crystal	symmetry	method	remark	result
Ag9Pd	P4/m	SevenNet-0 (machine-learned potential)	without LO-TO splitting	highest Γ-point phonon frequency 155 cm-1
Ag2ZnGeS2Se2	Fmm2	r2SCAN	-	E_f -0.41 eV atom⁻¹